Within DFT (PBEsol), a (100) slab of Ta3Mo5 [I4mm] (film thickness 6.7 Å) is found to have a work function of 4.7 eV. MgTi5Ni6 [C2/m] was studied in hybrid DFT (HSE06), where its density of electronic states g(E) within roughly 0.4 eV on either side of the Fermi level equals 0.596 states/eV per atom.